Simulation summary

formula  space group  case  method  m_h* (harmonic average over directions) [mₑ]  strain energy per atom [meV per atom]  stress along the uniaxial loading direction (positive for tension) [GPa]
Li₈HfO₆  R-3, No. 148  +3% [0001] uniaxial strain, lateral dimensions fixed  PBE  1.871  3.893  4.954